{"compound": "underdense amorphous InGaZnO₄ of density 4.75 g/cm³", "system": "Zn atom (neighbours O at 1.85, 1.88, 1.92 and 2.47 Å; nearest metal Ga at 2.94 Å; 3.18 Å from the defect) at interstitial H (charge +1; as a hydroxyl; nearest metals Ga at 2.4 Å, In at 2.7 Å, Zn at 2.9 Å, In at 2.9 Å and Zn at 3.2 Å)", "method": "LAK on r2SCAN geometries", "remark": "such values missed their lab check; a learned potential made the glass", "quadrupole coupling C_Q of ⁶⁷Zn [MHz]": 53.4, "field-gradient asymmetry η": 0.28}